DFT results

Crystal & Symmetry & Method & Shear modulus [GPa] & Young's modulus E [GPa] & Poisson's ratio (μ) & Density ρ [g cm⁻³] & Modulus of hydrostatic compression [GPa] & Universal anisotropy factor A$_U$ \\
\hline
MnIn2Zr2Se6 & C2/m & r2SCAN+rVV10 & 23.7 & 58.3 & 0.23 & 5.41 & 35.4 & 0.58 \\
FeC$_6$H$_2$O$_4$N$_2$·2H$_2$O & P$\bar{1}$, no. 2 & r2SCAN+rVV10 & 16.4 & 42.4 & 0.29 & 2.24 & 19.1 & 8.7 \\
Mg2RhAu4 & I4/mmm & r2SCAN & 50.7 & 133 & 0.32 & 12.4 & 120 & 0.58 \\
Li3RhF6 & R-3 & r2SCAN & 21.9 & 58.2 & 0.33 & 3.76 & 56.6 & 1.1 \\
GaIrNiCo & F$\bar{4}$3m, no. 216 & r2SCAN & 52.2 & 145 & 0.39 & 12.6 & 212 & 14 \\
YPd5Sb & P4/mmm & r2SCAN & 46.4 & 125 & 0.35 & 9.76 & 136 & 0.33 \\
NbHfCS & P$\bar{6}$m2, no. 187 & r2SCAN & 125 & 309 & 0.23 & 9.18 & 194 & 0.06 \\
TaScSr$_2$S$_6$ & P2$_1$/c, no. 14 & r2SCAN & 39.9 & 102 & 0.28 & 4.35 & 75.2 & 0.27 \\